Computed values

| crystal | system | method | remark | E_v of the slab's upper half relative to E_vac [eV] | LUMO level of the upper half of the slab relative to vacuum [eV] |
|---|---|---|---|---|---|
| initially clean α-Al2O3(1-102) surface with 6.6 O atoms per nm² each replaced by 2 Cl | 1.22 nm² cell | HSE06//r²SCAN+rVV10 | a rebuilt layer, which a real surface needn't reach | -8.88 | -2.72 |
| Si(111) slab with Cl surface coverage of 3.9 atoms per square nanometre, built from the bare (2×2) surface with adatoms and rest atoms | 1.53 nm² cell | HSE06//r²SCAN+rVV10 | r2SCAN+rVV10 missed its lab check on level shifts | -5.93 | -4.57 |
| GaN(0001), with NH2 on three in four of the top Ga atoms and NH3 on the rest, after adsorbing 1.9 HCl per nm² | 1.05 nm² cell | r²SCAN+rVV10 | a rebuilt layer, which a real surface needn't reach; the polar slab has an unscreened field | -5.87 | -2.45 |
| diamond(111), with one H on each top C atom, after replacing 1.1 H per nm² by Cl | 0.88 nm² cell | r²SCAN+rVV10 | this method missed its lab check on level shifts | -4.27 | -0.82 |
| Ge(100)-p(2×2) + 12.5 I/nm², adsorbed on the bare buckled-dimer surface | 1.28 nm² cell | r²SCAN+rVV10 | a lower structure may exist; a rebuilt layer, which a real surface needn't reach; this method missed its lab check on level shifts | -5.78 | -5.18 |